Calculated properties

| Compound | Symmetry | Theory | Remark | Highest optical phonon frequency at Γ [1/cm] |
|---|---|---|---|---|
| Cs2HgI | Cmcm | PET-OMat-S (machine-learned potential) | without LO-TO splitting | 61 |